Simulation summary

DFT-r2SCAN run on A-lanthana, Pd diffusing interstitially, path: the lowest for long-range travel within one plane, charge 0 (remark: a rival form or path lies close; it may have changed its form; not checked against measurements) finished: migration energy at -1% strain under uniaxial stress along [100], most favorable orientation = 0.185 eV